Formula; Functional; Remark; Breaking Zr-Cl bond distance at the TS [Å]; Cl-Al separation at the saddle point for the nascent bond [Å]; Imaginary frequency of the transition state (magnitude, rigid slab) [cm-1]; Transition-state net Bader charge of the adsorbate [e]; ZPE difference between transition state and initial state [eV]
reaction of cyclopentadienylzirconium trichloride (ZrCpCl3*) with AlH3* to ZrCpCl2* + AlH3Cl* on Al-terminated D0_23 ZrAl3(110); rev-vdW-DF2; "the saddle is mainly another motion than the bond's breaking; further bonds break past the saddle"; 2.77; 2.90; 188; -2.12; -0.04